cubic KAgWCl₆ (F-43m, cubic) by revPBE (remark: doubtful: it includes the strain energy of another functional's geometry) -> heat of formation -0.79 eV atom⁻¹
monoclinic Pt₂SSeTe₂ (Pm, monoclinic) by DFT (LDA) (remark: doubtful: it includes the strain energy of another functional's geometry) -> heat of formation -0.41 eV atom⁻¹
orthorhombic Ti₂TaMoSi₄ (Pmm2, orthorhombic) by WC (remark: doubtful: it includes the strain energy of another functional's geometry) -> heat of formation -0.44 eV atom⁻¹
tetragonal FeCoB₂ (I-4m2, tetragonal) by DFT (LDA) (remark: doubtful: it includes the strain energy of another functional's geometry) -> heat of formation -0.47 eV atom⁻¹
wurtzite AlAs (P6₃mc, hexagonal) by SCAN -> heat of formation -0.59 eV atom⁻¹; vs observed: AlAs (F-43m): formation enthalpy -27 kcal/mol, or -0.585 eV/atom
monoclinic Si₈C₅Ge₃ (Cm, monoclinic) by LAK (remark: doubtful: it includes the strain energy of another functional's geometry) -> heat of formation 0.30 eV atom⁻¹
monoclinic RuPdNi₂Ge₄ (Pm, monoclinic) by DFT (LDA) (remark: doubtful: it includes the strain energy of another functional's geometry) -> heat of formation -0.37 eV atom⁻¹
MnSi2 (I4/mcm) by DFT (LDA) -> heat of formation -0.33 eV atom⁻¹
Mg2CdPb (F-43m) by DFT-PBEsol -> heat of formation 0.02 eV atom⁻¹
hexagonal CaPt₅ (P6/mmm, hexagonal) by MACE-MPA-0 (machine-learned potential) -> heat of formation -0.53 eV atom⁻¹
Pb4SnS5 (Immm) by DFT-r2SCAN -> heat of formation -0.62 eV atom⁻¹
tetragonal BaMnAu₂ (P4/mmm, tetragonal) by SevenNet-0 (machine-learned potential) -> heat of formation -0.18 eV atom⁻¹
orthorhombic InAlPSb (Pmm2, orthorhombic) by DFT-PBE -> heat of formation -0.21 eV atom⁻¹
orthorhombic Sr₂ScTaO₆ (Amm2, orthorhombic) by SevenNet-l3i5 (machine-learned potential) -> heat of formation -3.14 eV atom⁻¹
rhombohedral ordered GaP₀.₄As₀.₆ (R3m, rhombohedral) by DFT-PBEsol -> heat of formation -0.34 eV atom⁻¹
orthorhombic TiSnTe₄ (Imma, orthorhombic) by DFT (LDA) -> heat of formation -0.37 eV atom⁻¹
rhombohedral Zr₂Nb₃N₅ (R-3m, rhombohedral) by r2SCAN+SOC (remark: doubtful: it includes the strain energy of another functional's geometry) -> heat of formation -1.44 eV atom⁻¹
Mg2ZrGeO6 (R3) by MACE-MPA-0 (machine-learned potential) -> heat of formation -2.70 eV atom⁻¹
monoclinic ordered In₀.₇₅Al₀.₂₅As (Cm, monoclinic), Cm order with 46% unlike pairs by LAK (remark: doubtful: it includes the strain energy of another functional's geometry) -> heat of formation -0.47 eV atom⁻¹
rhombohedral BaNiSe₂ (R-3m, rhombohedral) by DFT-PBEsol -> heat of formation -0.80 eV atom⁻¹
rhombohedral NiRhCo₂ (R-3m, rhombohedral) by DFT-PBEsol -> heat of formation 0.09 eV atom⁻¹
orthorhombic ordered Na₀.₅Li₀.₅C (Imm2, orthorhombic) by DFT-PBE -> heat of formation 0.11 eV atom⁻¹
HfSi (Cmmm) by DFT-r2SCAN -> heat of formation -0.45 eV atom⁻¹; vs observed: HfSi (Pnma): formation enthalpy -34 kcal/mol (298 K, listed as formation energy)
Mg3ZnO4 (P3m1) by DFT (LDA) -> heat of formation -2.66 eV atom⁻¹